Simulation summary

HSE06+BSE gives a sheet of Al₂MgSe₄ (R3̄m, no. 166) (1-layer slab) an exciton binding energy (lowest direct state) of 0.499 eV and a spectral position of the lowest-energy bright exciton of 1.817 eV. HSE06+BSE predicts that a sheet of ordered NiSe₀.₅S₁.₅ (P3̄m1, no. 164) (1-layer slab) has an exciton binding energy (lowest direct state) of 0.384 eV and a spectral position of the lowest-energy bright exciton of 1.065 eV. HSE06+BSE predicts that ordered K₁.₂₅Li₀.₇₅O (P4̄3m, no. 215) has an exciton binding energy (lowest direct state) of 0.774 eV and a BSE refractive index at 589 nm of 2.018. HSE06+BSE predicts that AuPO₄ (I4̄, no. 82) has an exciton binding energy (lowest direct state) of 1.435 eV and a spectral position of the lowest-energy bright exciton of 1.985 eV.